Simulation summary

| Compound | Symmetry | Method | Calculated minimum vertical gap between the valence and conduction bands [eV] | Mass density [g/cm^3] | Formation energy with respect to competing phases [meV per atom] |
|---|---|---|---|---|---|
| AgCrZrS4 | Imma | r²SCANh | 1.44 | 4.37 | 7 |